Computed values

HSE06 predicts that hydrogen interstitial near the interface of nitrided SiO2 on polar 4H-SiC surfaces (4.9 Å into the 4H-SiC from interface 1, the Si face, (0001), of 4H-SiC against nitrided SiO2, bonded to 1 C + 1 Si at charge +1, bonded to 4 Si at charge -1) (remark: one site in one model; a metastable level; its depth differs with its charge; this method missed its lab check) has a transition level above valence band of 4H-SiC (0/-1) of 1.21 eV, a transition level below conduction band of 4H-SiC (0/-1) of 1.93 eV, a transition level above valence band of amorphous SiO2 (0/-1) of 3.71 eV and a transition level below conduction band of amorphous SiO2 (0/-1) of 3.76 eV.